Computed values

[r2SCAN+rVV10] CuMg2CrSe4 (Cmmm): maximum atomic magnetic moment μ_max = 3.15 μ_B, μ_0M_s = 0.00 T, E(lowest non-FM order) − E(FM) = -20 meV per magnetic atom